First-principles data

Ag2In (space group P63/mmc) | PET-OMat-S (machine-learned potential) | volume: 19.8 Å³/atom
NaSr2NbS6 (space group Fm-3m) | SevenNet-l3i5 (machine-learned potential) | volume: 25.0 Å³/atom